| Crystal | Space group | Case | Method | Result |
|---|---|---|---|---|
| γ-TiCu | - | +0.75% shear, axes [001] and [100] | r2SCAN+D3(BJ)-ATM | electronic density of states near the Fermi level (within about 0.2 eV) 0.576 states/eV per atom; Fermi-surface average of v_F 3.929 10⁵ m/s; strain energy per atom 0.217 meV atom⁻¹; shearing stress (τ) 0.678 GPa |
| Sc2ZrPd | P4/mmm | +1% biaxial strain in the (001) plane, other dimensions held | optB86b-vdW | electronic density of states near the Fermi level (within about 0.2 eV) 1.165 states/eV per atom; Fermi-surface average of v_F 2.904 10⁵ m/s |